Computed values

r²SCAN gives the (0001) surface of TaSn2 [P6422] (7.4 Å film) a surface energy of 1.3 J/m2.